Computed values

With r²SCAN, we obtain for BePb4SSe4 in #160 (remark: without LO-TO splitting) a top optical phonon of 384 cm-1.
With LDA, we obtain for SiTeS in #24 a volume of 26.1 Å³/atom.
Calculations on Be2Cd3Te5 in #119 with GGA-PBEsol (remark: without LO-TO splitting) yield a top optical phonon of 443 cm-1.
With LC-ωPBE, we obtain for ordered SnS0.25Te0.75 in #12 a calculated smallest direct gap of 3.252 eV.
Calculations on CsAuCaTe2 in #67 with HSE06 yield an energy of formation of -1.14 eV/atom.
Calculations on Al2PBi in #26 with CAM-B3LYP yield a calculated band gap of 3.51 eV.
Calculations on wurtzite BN with HSE06+BSE yield a refractive index at 589 nm with excitons of 2.132. Experiment gives BN (zincblende, F-43m) a refractive index of 2.117 (nominally at 540-590 nm).
Calculations on BaPt3Cu2 in #191 with r²SCAN yield a lattice constant a of 5.517 Å, a lattice constant c of 4.105 Å, a density of 13.04 g/cm³ and a mean distance to the nearest neighbour of 2.696 Å.